Simulation summary

Q: What does B3LYP-D4/C-PCM with 12 explicit outer waters give for the water-solvated [AuCl(H2O)] complex (linear, singlet)?
A: The average first-shell Au–Cl distance is 2.293 Å, the mean Au–O(aqua) distance is 2.075 Å, the number of H-bonds donated by the solute to the outer waters is 2 and the no. of H-bonds accepted from outer H₂O is 2.

Q: What does PBE0-D3(BJ) on r2SCAN+rVV10 geometries give for the reaction Si-O + H2O → Si-OH + H-O of one molecule with one Si-O bond in H-free amorphous silicon oxycarbide with 9 at.% C (Si42C10O64 model) (at one 1.63 Å bond picked as typical, with the attacked Si bonded to 4 O, and the leaving O to 2 Si at an angle of 134° to the bond) (remark: the glass is a bond-switching model; the attacked bond doesn't fully break)?
A: The computed electronic gap of the cell at k = 0 in the transition state (TS) is 7.19 eV and the computed Γ-point electronic gap of the cell in the reaction's final state is 7.22 eV.

Q: What does CCSD(T)//ωB97X-D3(BJ) give for the electron-induced heterolytic cleavage CHF2CF2 → C2F4⁺ + H⁻ in the gas phase (parent molecule: 1,1,2,2-tetrafluoroethyl radical) (remark: not checked against measurements)?
A: The E_th (thermochemical, 0 K) is 11.44 eV.

Task: estimate the PBEsol ΔSCF on r2SCAN geometries result for the Ge–C complex (Ge_Si–C_Si) in low quartz (SiO2) (charge 0, atom: O with 1 C at 1.41 Å and 1 Ge at 1.77 Å, 1.4 Å from the defect) (remark: such values missed their lab check).
Answer: O 1s core-electron binding energy shift (ΔCEBE) relative to the pristine lattice 0.25 eV

Q: What does transition-state theory on rev-vdW-DF2//r2SCAN+rVV10 give for the reaction HfCp(NMe2)3 → Hf(C5H5)(NMe2)2* + NMe2* (HfCp(NMe2)3 = (cyclopentadienyl)tris(dimethylamido)hafnium) at a full inhibitor layer of hexafluoroacetylacetone (enol) (bound by Hhfac → C5HO2F6* + ½ H2; 2.7 per nm²) on clean copper (111) surface (1.48 nm² cell, gas at 10 Pa) (remark: not checked against measurements; from a constrained structure, not a true saddle; the final products' energy is unknown; the inhibitors move aside, over an unknown barrier; with estimated vibrations)?
A: The log10 of the site-normalized net reaction rate in s⁻¹ at 150 °C, with competing channels neglected is -34.6, the log10 of the site-normalized net reaction rate in s⁻¹ at 250 °C, with competing channels neglected is -29.1 and the log10 of the site-normalized net reaction rate in s⁻¹ at 350 °C, with competing channels neglected is -25.3.

Task: estimate the r2SCAN result for Pd at the Cu/TiN coincidence phase boundary with (111) planes facing each other and Ti-terminated TiN (one solute atom per 0.66 nm², matched at 4:3 surface cells, rotated by 30°, TiN strained by -2.4% and -2.4%) (remark: not checked against measurements; an idealized interface, with no sites tried inside the TiN; the conductor would break within itself first).
Answer: surface segregation energy E_seg^surf relative to substitution in bulk Cu, solute on the TiN fracture surface (negative if bound) -0.29 eV

Q: What does RPBE//rev-vdW-DF2 give for SiFI3(ads) → SiI3(ads) + F(ads) on Si-terminated RhSi(011) (MnP type, axes b < a < c) (remark: the path may rise further; only an estimate, as no saddle converged; a reactant or product has no intact minimum; further bonds break past the saddle; the reactant is unbound in this method, so this means little)?
A: The E_a from the adsorbed reactant is 0.47 eV.

Task: estimate the harmonic transition-state theory on r2SCAN+rVV10//rev-vdW-DF2 result for the reaction Ta(NH3)F4* → Ta(NH2)(HF)F3* on N-terminated ε-TaN(10-11) (remark: the same calculation in rev-vdW-DF2 missed its lab check on barriers; only an estimate, as no saddle converged).
Answer: log10 of the forward rate coefficient in s⁻¹ at 200 °C -10.8, log10 of the forward rate coefficient in s⁻¹ at 300 °C -6.5, log10 of the forward rate coefficient in s⁻¹ at 400 °C -3.4 and log10 k_r (s⁻¹) for the reverse reaction at 300 °C 1.4

Task: estimate the harmonic transition-state theory on rev-vdW-DF2 result for NH3* → NH2* + H* on Cp-precovered Ru(0001) (1.9 Cp/nm²) (1.59 nm² cell) (remark: this method missed its lab check on clean surfaces' barriers; any barrier to entering the layer is left out).
Answer: log10 of the unblocked reaction probability per gas-surface encounter at 300 °C (no blocking by the layer) -3.7

Q: What does RPBE//rev-vdW-DF2 give for the surface reaction CH3CH2CH2_ads → CH3CH2CH_ads + H_ads on single-crystal Rh(211)?
A: The E_a from the adsorbed reactant is 0.32 eV.

Task: estimate the r2SCAN-D4//ωB97X-D3(BJ) result for gaseous Ni(EtCp)(OH) (name: (ethylcyclopentadienyl)(hydroxo)nickel) (remark: not checked against measurements; the double hybrid and the other functionals disagree).
Answer: E(neutral) − E(anion) with both at the neutral equilibrium geometry 0.58 eV, adiabatic electron affinity EA_ad 0.89 eV and anion vertical electron detachment energy (VEDE) 1.49 eV

Task: estimate the r2SCAN+rVV10 result for the etch step CH3Cl(g) → CH3 (on 1 Al and 1 N) + Cl (on 1 Al) (CH3Cl breaking its C-Cl bond) on AlN(10-10) (clean surface) (0.93 nm² cell) (remark: not checked against measurements).
Answer: E_a (from the adsorbed state) 1.23 eV, ΔE‡ measured from the separated reactants 0.22 eV and E_a,rev 3.02 eV

Task: estimate the ωB97M-V/SMD//B3LYP-D4 result for HF-mediated hydrolytic cleavage of the Si–Si bond of the silicon model cluster Si(SiH3)2(OH)-SiH3 in water (3 further explicit waters, etchant at 1 mol/L, associative path) (remark: this method missed its lab check).
Answer: contribution of the gas-phase electronic energy to Δ‡G at T = 25 °C 125.6 kJ/mol, implicit solvation term in ΔG‡ (25 °C) -59.4 kJ/mol, vibrational zero-point term in the activation Gibbs energy at T = 25 °C 3.4 kJ/mol, thermal contribution to the activation enthalpy (excluding zero-point energy) at 25 °C -3.0 kJ/mol and entropic component of the activation free energy (−TΔS, 25 °C) 59.0 kJ/mol

Q: What does r2SCAN give for an O atom (bonded to 1 In and 2 Zn; to 1 In and 3 Zn without the defect; 3.69 Å from the defect) at an O vacancy (charge +2; the missing O was bonded to 1 In, 1 Ga and 1 Zn; nearest metals In at 1.7 Å, Zn at 2.1 Å, Zn at 3.0 Å, Ga at 3.1 Å and Ga at 3.4 Å) in non-crystalline InGaZnO4 (remark: such values missed their lab check; a learned potential made the glass; includes a lasting rearrangement of the glass)?
A: The ¹⁷O QCC (C_Q) is 3.13 MHz and the electric-field-gradient (EFG) asymmetry η is 0.60.

Task: estimate the harmonic transition-state theory on rev-vdW-DF2 result for the reaction SiH2OC(CH3)(CHC(CH3)(O))* → acac* + SiH2* on Ni/Si-terminated NiSi(010) (axes b < a < c) (acac: acetylacetonate) (remark: this method missed its lab check on barriers).
Answer: log10 of the forward rate coefficient in s⁻¹ at 200 °C 11.7, log10 of the forward rate coefficient in s⁻¹ at 300 °C 11.9, log10 of the forward rate coefficient in s⁻¹ at 400 °C 12.1 and 300 °C reverse rate constant per site at unit coverages, log10(k/s⁻¹) 7.5

Task: estimate the HISS result for one N atom replacing one O atom in amorphous In-Ga oxide (In:Ga atomic ratio 1:1) (at an O site originally bonded to In at 2.05 Å, In at 2.06 Å, In at 2.09 Å) (remark: a learned potential made the glass; not checked against measurements, and a related check on crystals missed; a single hole may be bound too weakly; one site in one model).
Answer: effective two-electron correlation energy (U_eff) 0.36 eV

Task: estimate the DD-r2SCAN result for the H–C complex (H_i–C_O) in monoclinic HfO2 in P2_1/c, no. 14 (in its lowest form at each charge) (remark: not checked against measurements).
Answer: V_rel (q = +3, E_F = VBM) 3.6 Å3, relaxation volume in charge state +3 with the Fermi level at the conduction band minimum 7.4 Å3, gradient of formation energy against tensile biaxial strain, (001) plane, charge +3, p-type limit (E_F at VBM) -46 meV/% and formation energy change per unit tensile strain under [100] uniaxial stress, q = +3, E_F at the valence band maximum 78 meV/%

Task: estimate the binary-encounter-Bethe (BEB) theory on Hartree-Fock orbitals with an ωB97M-V threshold result for gaseous Nb(NtBu)Cl2 (name: (tert-butylimido)dichloroniobium) (remark: not checked against measurements; Hartree-Fock's electronic state may differ from DFT's).
Answer: 70 eV total electron ionisation (EI) cross-section 22.2 Å², 100 eV total electron ionisation (EI) cross-section 21.6 Å², 200 eV total electron ionisation (EI) cross-section 17.2 Å², 500 eV total electron ionisation (EI) cross-section 10.1 Å² and 1000 eV total electron ionisation (EI) cross-section 6.09 Å²

Q: What does r2SCAN+rVV10 give for the reaction Si-N + CH3OH → Si-OCH3 + H-N of one molecule with one Si-N bond in amorphous SiCN:H with a hydrogen content of 39 at.% (simulation cell Si36N22C28H54) (at one 1.76 Å bond picked as typical, with the attacked Si bonded to 4 N, and the leaving N to 1 H and 2 Si at angles of 112° and 113° to the bond) (remark: this method missed its lab check on reaction energies; the glass is a bond-switching model; other bonds change too)?
A: The reaction free energy ΔG (T = 25 °C, p = 1 bar for each gas) is 1.77 eV, the reaction free energy ΔG (T = 400 °C, p = 1 bar for each gas) is 2.55 eV and the reaction free energy ΔG (T = 900 °C, p = 1 bar for each gas) is 3.55 eV.

Task: estimate the r2SCAN+rVV10 result for polar orthorhombic (Pca21) HfO2 with Ta on 6.25% of the cation sites and N on 3.12% of the anion sites (stress-free, one quasi-random Hf30Ta2O62N2 cell, single domain, axis 1 the long one and 3 along the polarization as counted from fluorite) (remark: not checked against measurements).
Answer: elastic tensor component C11 407 GPa, elastic tensor component C22 422 GPa, elastic tensor component C33 417 GPa, elastic tensor component C23 137 GPa, elastic tensor component C13 118 GPa and elastic tensor component C12 154 GPa

Task: estimate the detailed balance with unit sticking on rev-vdW-DF2 result for SiCl3OC(CH3)(CHC(CH3)(O)) adsorbed on Si-terminated CoSi2(111) (remark: this method missed its lab check on binding energies; a lower, chelated state may have been missed).
Answer: log10(k_des/s⁻¹) at 200 °C 6.8, log10(k_des/s⁻¹) at 300 °C 9.1 and log10(k_des/s⁻¹) at 400 °C 10.6

Task: estimate the DLPNO-CCSD(T)/CBS//B3LYP-D4 plus ωB97M-V/SMD solvation result for HF2⁻ attack on a GeH2(SiH3)-SiH3 cluster representing SiGe with Ge–Si bond rupture in aqueous medium (3 further explicit waters, etchant at 1 mol/L, direct path with no adduct) (remark: this method missed its lab check).
Answer: Gibbs free energy of the reactant complex relative to the separated reactants at 25 °C 31.2 kJ/mol, free energy of activation (ΔG‡) measured from the separate reactants for Ge-Si bond rupture accompanied by Ge-F bond formation and hydrogen transfer at 25 °C 178.2 kJ/mol and ΔG_PC relative to isolated reactants (T = 25 °C) 40.4 kJ/mol

Q: What does transition-state theory on rev-vdW-DF2//r2SCAN+rVV10 give for the reaction C2H2(g) → C2H2* (addition to dangling bonds; one C atom bonds to each site) at the two atoms of one dimer (bare Ge and bare Ge) on otherwise hydrogen-covered silicon (001)-(2×1) surface (2.36 nm² cell) (remark: r2SCAN+rVV10 missed its lab check on barriers)?
A: The base-10 logarithm of the rate constant (s⁻¹) at 800 °C, with the adsorbed state as the initial state is 10.9 and the base-10 logarithm of the rate constant (s⁻¹) at 1000 °C, with the adsorbed state as the initial state is 11.1.

Task: estimate the PBEsol on r2SCAN+rVV10 geometries result for the Mo(110)/P21/c-ZrO2(001)/Mo(110) heterostructure in short circuit (8 cation planes thick, clamped to the polar phase's lattice, twofold axis a along the polar phase's long axis, bcc Mo strained to fit the film, abrupt single-domain model) (remark: not checked against measurements).
Answer: strength of the electric field in the film perpendicular to its plane 0.2 MV/cm

Task: estimate the r2SCAN result for an N vacancy near the interface of SiO2 on Si3N4 (1.1 Å into the amorphous SiO2 from interface 1, at a site bonded to 3 Si) (remark: one site in one model; shallow levels aren't counted; the defect moves or rebonds away from this site; probably a metastable form).
Answer: equilibrium charge state for E_F = E_VBM of a-Si3N4 1 e and stable charge state at the CBM of amorphous Si3N4 -1 e

Task: estimate the LC-ωPBE-D3(BJ)/SMD//B3LYP-D4 result for aqueous-phase splitting by the HF2⁻ ion of the Al–N linkage in the [Al(OH)3–NH2]⁻ cluster representing AlN at high pH (3 further explicit waters, etchant at 1 mol/L, a path on which the metal first binds the new group) (remark: this method missed its lab check; continuum solvation is poor at so high a charge; the metal has fewer neighbors than in many solids, so may react far more easily than its film; the metal may hold too few waters; ωB97M-V's barriers on metals are below measured ones).
Answer: largest free energy barrier at 25 °C measured from the reactants or any preceding minimum 15.3 kJ/mol and log10 of the Eyring rate constant per bond (s⁻¹) at 25 °C and 1 M etchant 10.1

Q: What does r2SCAN-D4//PBE0-D3(BJ) give for gaseous MoI3?
A: The energy of the broken-symmetry doublet relative to the quartet is 53.1 kJ/mol.

Q: What does HSE06 give for fluorine incorporated in place of oxygen in an amorphous oxide of In, Ga and Zn in the atomic ratio 10:1:1 (at an O site originally bonded to Ga at 1.86 Å, In at 2.18 Å, In at 2.24 Å, In at 2.28 Å, Fermi level at the conduction band minimum, against ½F2 and ½O2) (remark: a learned potential made the glass; not checked against measurements; one site in one model; in a larger cell the conduction band may take its electrons)?
A: The defect formation energy, q = -1 is 0.56 eV.

Task: estimate the r2SCAN result for an In atom (bonded to 5 O at 2.04 to 2.43 Å) in amorphous indium gallium zinc oxide with an atomic ratio of In:Ga:Zn = 2:2:1 (defect-free, quenched sample 5) (remark: such values missed their lab check, which had only other elements; a learned potential made the glass; the sign means little, as η is near 1).
Answer: QCC C_Q for In-115 231 MHz and electric-field-gradient (EFG) asymmetry η 0.97

Q: What does r2SCAN+rVV10 give for bis(ethylcyclopentadienyl)ruthenium adsorbed on a full inhibitor layer of aniline (bound by aniline + OH* → C6H6N* + H2O; 4.2 per nm²), less one molecule per cell, on Cu2O(100) with 5.6 bridging OH per nm² (a model of copper's native oxide) (1.43 nm² cell) (remark: not checked against measurements)?
A: The molecular E_ads, negative for exothermic adsorption is -0.81 eV.

Q: What does r2SCAN give for an O atom (bonded to 2 Ga and 2 Zn; to 2 Ga and 1 Zn without the defect; 3.62 Å from the defect) at interstitial H (charge -1; as H on metal; nearest metals Ga at 1.7 Å, Zn at 1.8 Å, Ga at 2.2 Å, Ga at 2.6 Å and In at 3.5 Å) in amorphous indium gallium zinc oxide with an atomic ratio of In:Ga:Zn = 1:3:6 (remark: such values missed their lab check; a learned potential made the glass; usually not the lowest form at this charge)?
A: The ¹⁷O QCC (C_Q) is -4.19 MHz and the electric-field-gradient (EFG) asymmetry η is 0.69.

Task: estimate the r2SCAN+rVV10 result for a pseudomorphic Rh film on the bare TiN(100) surface (3 monolayers).
Answer: electron work function 4.39 eV, d_min(first layer–N_sub) 2.02 Å, average Bader charge of the first-layer atoms -0.21 e, abs(m_s) per atom in the topmost layer, Hirshfeld partitioning 1.54 μB and ε_d − E_F (top layer) -1.83 eV